Cleavage on the (211) plane of ScN (Fm-3m) was studied in r2SCAN meta-GGA (remark: this method missed its lab check; may depend on the slab's thickness; leaves out plastic flow and lattice trapping), where its Griffith fracture toughness K_Ic (min. over crack front orientations) equals 1.52 MPa m^0.5 and its maximum Griffith mode-I fracture toughness over crack-front directions equals 1.54 MPa m^0.5.

Within RPBE//r2SCAN+rVV10, a neutral Sn atom on Al's site in bare AlN(11-20) (1.07 nm² supercell) (remark: r2SCAN+rVV10 missed its lab check; the reference has a trapped carrier, so it depends on that one's depth) is found to have a segregation energy to the outermost atomic layer referenced to the fifth, negative if favourable of -3.12 eV, a segregation energy from the fifth atomic layer to the second atomic layer (negative if favourable) of -0.71 eV, a segregation energy from the fifth atomic layer to the third atomic layer, negative if favourable of -0.54 eV and a segregation energy from the fifth atomic layer to the fourth atomic layer (negative if favourable) of -0.13 eV.

Mg diffusing by the vacancy mechanism in ZrN (Fm-3m) (substitutional on the Zr site, paired with V_Zr) was studied in r2SCAN meta-GGA (remark: this method missed its lab check), where its activation energy of diffusion at a fixed vacancy concentration equals 4.09 eV.

Within r2SCAN+rVV10//rev-vdW-DF2, AlH2(N(CH3)2) adsorbed on Al-terminated Ni2Al3(10-11) (remark: the same calculation in rev-vdW-DF2 missed its lab check on binding energies) is found to have a ΔG_ads (harmonic approximation, 200 °C, 10 Pa) of -1.47 eV, a ΔG_ads (harmonic approximation, 300 °C, 10 Pa) of -1.19 eV and a ΔG_ads (harmonic approximation, 400 °C, 10 Pa) of -0.92 eV.

Within HSE06 hybrid DFT, the F-B pair (F_{O}–B_{Si}) in Si2N2O (Cmc21) (q = -1, S = 1/2, approximately C1 symmetry) (remark: this charge is never the stable one) is found to have a summed spin population Σρ(B) of 0.02 electrons, a summed spin population Σρ(F) of 0.12 electrons, a summed spin population Σρ(N) of 0.22 electrons, a summed spin population Σρ(O) of 0.04 electrons and a summed spin population Σρ(Si) of 0.60 electrons.

Within r2SCAN+rVV10, a free-standing (0001) film of 7 cation layers cut from wurtzite (P63mc) ZnO (2×2 cell, with 2 × (OH⁻ added on the positive face and H⁺ added on the negative face), doped with 1 Mg for Zn per 36 Å² cell, dopants in the middle layers) (remark: not checked against measurements) is found to have a mean change on doping in the bond vectors of cation layer 7, counted from the polarization's positive face of 0.00 Å.

In on Ga's site at the Ga core of the 90° Shockley partial in GaP (F-43m) (Burgers vector 1/6⟨112⟩, line along ⟨110⟩, glide plane (111), core structure: glide set, with the double-period reconstruction, one defect per 15.4 Å of line) was studied in r2SCAN meta-GGA (remark: this method missed its lab check in Si), where its binding energy to the dislocation in charge state 0 (positive = attractive) equals 0.32 eV.

Within r2SCAN on r2SCAN+rVV10 geometries, one Kr atom in organosilicate glass (SiCOH) with one methyl group to each Si (modelled as Si22C22O33H66) (at one cell's bottleneck, centred 1.75 Å from the nearest atom of the undisturbed glass, closest contact Kr to H 2.79 Å) (remark: not checked against measurements; the glass is a bond-switching model; the barrier is only a lower bound for its path; one of the path's saddles is unconfirmed, so the barrier may be too low) is found to have a permeation energy barrier ΔE_perm (top of the easiest pathway through the glass, with the free gas as zero) of 0.50 eV and a migration energy Em (deepest site to the peak of the lowest-barrier path across the glass) of 0.44 eV.